compound; space group; case; functional; remark; maximum zone-center phonon frequency (no LO-TO splitting) [cm^-1]
titanium selenide Ti3Se; No. 167; -; PBEsol; without LO-TO splitting; 367
rubidium lithium selenide RbLiSe; No. 187; -; PET-OMat-S+D3(BJ) (machine-learned potential); without LO-TO splitting; 363
intermetallic Ta2PtAg3; No. 166; -; PET-MAD-S 1.6 (machine-learned potential); without LO-TO splitting; 337
RbKAu2Se2; P-3m1; -; PBEsol; without LO-TO splitting; 129
YCo3B2; P6/mmm; at 10 GPa; PBEsol; without LO-TO splitting; 668
La2Pd2PBiO2; No. 99; at 10 GPa; PBEsol; without LO-TO splitting; 406
lithium magnesium rhodium hydride LiMgRhH6; No. 216; -; MACE-MPA-0 (machine-learned potential); without LO-TO splitting; 1924
intermetallic Sc5RuAl4; No. 123; -; PBEsol; without LO-TO splitting; 322
lithium vanadium fluoride LiVF6; No. 12; -; r²SCAN; without LO-TO splitting; 688
NiCu2; P-3m1; +2.25% uniaxial strain along [11-20], other dimensions held; MEAM (force field); without LO-TO splitting; 233
tantalum niobium hafnium carbide TaNb2HfC4; No. 156; -; PBEsol; without LO-TO splitting; 649
strontium calcium silver antimonide SrCaAgSb; No. 216; -; PBEsol; without LO-TO splitting; 151
Al4NPAs2; No. 6; -; r²SCAN; without LO-TO splitting; 626
half-Heusler lanthanum platinum bismuthide; -; -; PET-OMAD-S (machine-learned potential); without LO-TO splitting; 126
intermetallic Ag3Cu; No. 139; -; PBEsol; without LO-TO splitting; 193
rubidium sodium tantalum selenide RbNa2TaSe4; No. 121; at 8 GPa; r²SCAN; without LO-TO splitting; 297
Sr4Ir2Pt2C3N; No. 69; -; r²SCAN; without LO-TO splitting; 927
TaWSe2Te2; No. 156; -; rVV10; without LO-TO splitting; 255
PdSe2Br6; No. 2; at 3 GPa; HSE06+D3; "doubtful: it relaxed to a cell whose proportions differ from the given one's by over 8%; without LO-TO splitting"; 303
rhodium iridium antimonide Rh2IrSb; No. 139; -; PBEsol; without LO-TO splitting; 206
calcium hafnium niobium nitride Ca2HfNbN4; No. 10; -; PBEsol; without LO-TO splitting; 622
scandium aluminum antimonide Sc5AlSb6; No. 146; -; MACE-MPA-0 (machine-learned potential); without LO-TO splitting; 231
magnesium scandium aluminum sulfide MgScAlS4; No. 74; -; r²SCAN; without LO-TO splitting; 420
copper zinc tin antimonide CuZnSn2Sb4; No. 82; at 4.5 GPa; PET-OMat-S (machine-learned potential); without LO-TO splitting; 225
Ga5P2As2Sb; No. 160; -; GAM; without LO-TO splitting; 350
Ta2RhNiCu2Al2; No. 115; -; PET-OMat-S (machine-learned potential); without LO-TO splitting; 302
YGaCO; R-3m; -1.5% uniaxial strain along [1-100]; PBEsol; without LO-TO splitting; 650
rubidium potassium lithium phosphide RbKLiP; No. 186; -; PBEsol; without LO-TO splitting; 293
LuSbO4; No. 12; -; r²SCAN; without LO-TO splitting; 848
AuBS2; P21; -; PBEsol; without LO-TO splitting; 788
MnCuF6; R-3; on the lattice of MnAgF6; r²SCAN; without LO-TO splitting; 588
cesium sodium palladium hydride CsNaPdH2; No. 107; +0.75% biaxial strain in the (001) plane; r²SCAN+D3(BJ)-ATM; without LO-TO splitting; 1773